BaMg3 [Fm-3m], (110) surface, 16.5 Å film by TM => work function Φ 2.63 eV
MoTa3Zn8 [P3m1, #156], point defect Va_{Zn}^{0} (site 2 of 4), 36-atom supercell, referenced to the pure elements by PBEsol => formation enthalpy 2.00 eV
Cs2AgAuBr5Cl [Fmm2] by MACE-MPA-0 (machine-learned potential) => maximum phonon frequency at Γ (simulation cell) 279.3 cm^-1, mixing energy relative to Cs2AgAuCl6 and Cs2AgAuBr6 in the I4/mmm structure 3.778 meV per atom
InLaNi2 [Pmma, #51], point defect Pb_{In}, 1 out of 8 by MACE-MPA-0 (machine-learned potential) => energy of substitution 0.30 eV
MgS3TeZn3 [Pm, #6], point defect Va_{Zn}^{0} (site 2 of 3), 32-atom supercell, referenced to the pure elements by LDA (remark: doubtful: it includes the strain energy of another functional's geometry) => formation enthalpy 3.20 eV
Ti2PS2 [R-3m] by WC => density of states N(E) averaged over approximately EF ± 0.2 eV 0.483 states/eV per atom
CoH6Rb3 [Fm-3m, #225] by r2SCAN+rVV10 => formation energy per atom -0.30 eV/atom
AgCuNiSn [P21/m], (010) surface, 8.6 Å film by vdW-DF2 => work function Φ 4.83 eV
Co3AlSi5 [C2/c], (110) surface, 9.7 Å film by LDA => work function Φ 4.80 eV
Ca3Ni8Y [Cm, #8], point defect Ca_{Ni}^{0} (site 2 of 4), simulation box of 36 atoms by r2SCAN => average outward relaxation of the first-neighbor shell around the defect 0.132 Å, largest displacement of a host atom 0.139 Å
Hf4InN3 [P63/mmc, #194], point defect In_{Hf}^{0} (6-fold site), simulation box of 48 atoms by PBEsol => density of states N(E) averaged over approximately EF ± 0.4 eV 0.238 states/eV per atom
Al2Te6Zn3 [R3, #146], point defect Va_{Te}^{0} (site 3 of 4), 33-atom supercell, referenced to the pure elements by r2SCAN => formation enthalpy 2.89 eV
K2CdN12 [C2/m], neutral K vacancy, 45-atom cell by r2SCAN => highest spin moment of any atom 0.059 μB
BCaPdPt3 [P6/mmm, #191] by vdW-DF3-opt1 => density of states N(E) averaged over approximately EF ± 0.4 eV 0.460 states/eV per atom
AlKS2 [C2, #5], point defect Pb_{Al} (site 2 of 2), 1 out of 8 by LDA => total magnetic moment per cell 0.998 μB, highest spin moment of any atom 0.179 μB
RhV8 [I4/mmm, #139], point defect Fe_{V} (next to 8 V), 1 out of 24 by SevenNet-l3i5 (machine-learned potential) => energy of substitution -0.51 eV